BaAl2S4 (#66) / DFT-PBEsol / electron effective mass: 0.74 electron masses